DFT results

| Compound | Symmetry | System | Method | Remark | Work function [eV] |
|---|---|---|---|---|---|
| AgSbSe3 | C2/m | (100) surface, 6.8 Å film | DFT-LDA | doubtful | 5.5 |